DFT results

optB88-vdW//r²SCAN+rVV10 gives the reaction RuO4 → RuO3* + O* at a full inhibitor layer of 1-octanethiol (bound by OctSH → C8H17S* + ½ H2; 5.6 per nm²), less one molecule per cell, on pristine (100) surface of TiN (in-plane cell area 1.78 nm²) (remark: not checked against measurements; the reference layer relaxed to a lower form) a reaction energy with the products still adsorbed, referenced to the separated reactants of -4.49 eV.
ωB97M-V//r²SCAN+rVV10 gives the reaction Ge2H6 → Ge2H5* + H* (with the H going to the surface's O) on amorphous HfO₂ surface bearing 6.7 OH groups per nm² (in-plane cell area 1.19 nm²) (remark: r2SCAN+rVV10 missed its lab check on barriers; one patch of a glass that a learned potential made; other bonds change too) an activation energy Ea referenced to the adsorbed state of 0.84 eV and an energy of the transition state with respect to the separated reactants of 0.16 eV.
transition-state theory on optB88-vdW//r²SCAN+rVV10 gives the reaction Hf(NMe2)4 → C8H23HfN4* + H* (by C-H scission; Hf(NMe2)4 = tetrakis(dimethylamido)hafnium) at a full inhibitor layer of acetone (bound by acetone → C3H5O* + ½ H2; 4.7 per nm²) on clean W(110) surface (surface cell area 1.48 nm², p = 10 Pa) (remark: not checked against measurements; a product has no bond to the surface, and might desorb; an unconfirmed saddle; assumes that the H is carried off; with estimated vibrations) a log10(net TOF / s⁻¹) at 150 °C, without competing reactions of -17.6, a log10(net TOF / s⁻¹) at 250 °C, without competing reactions of -15.5 and a log10(net TOF / s⁻¹) at 350 °C, without competing reactions of -14.1.
transition-state theory on r²SCAN+rVV10 predicts that the reaction Co(CO)2* + H2 → CoH(CO)2* + H* (with that H on an atom that held the fragment) on methylated amorphous SiO2 (a model of SiOCH), with 2.8 Si-CH3 and 1.4 OH per nm², carrying the product of O-H* + CoCp(CO)2 → O-Co(CO)2* + CpH (surface cell area 1.45 nm², p = 10 Pa) (remark: not checked against measurements; one patch of a glass that a learned potential made; the slab may have a lower form; with estimated vibrations) has a log10(ν / s⁻¹) of the reaction out of the adsorbed state at 250 °C of 12.7 and a log10(k/s⁻¹) from the adsorbed state at 250 °C of 8.6.
transition-state theory on rev-vdW-DF2//r²SCAN+rVV10 predicts that the reaction C4H7O2* + H2O → nPrCOOH + OH* at a full inhibitor layer of butanoic acid (bound by nPrCOOH → C4H7O2* + ½ H2; 6.1 per nm²) on clean Cu(111) surface (surface cell area 1.48 nm², p = 10 Pa) (remark: r2SCAN+rVV10 missed its lab check on layers' densities and losses; a higher saddle may lie on the way; a lower path may exist; includes a rearrangement of the surface; may be too slow, as its settled product isn't used) has an Arrhenius parameter Ea for the rate constant from the adsorbed state at 250 °C of 1.02 eV and a log10(k/s⁻¹) from the adsorbed state at 250 °C of 3.7.
optB88-vdW//r²SCAN+rVV10 predicts that tricarbonyl(trimethylenemethane)ruthenium adsorbed on a full inhibitor layer of imidazole (bound by imidazole → C3H3N2* + ½ H2; 4.4 per nm²), less one molecule per cell, on clean Ru(0001) surface (in-plane cell area 1.57 nm²) (remark: not checked against measurements) has an adsorption energy for molecular (undissociated) adsorption, negative if favorable of -0.88 eV.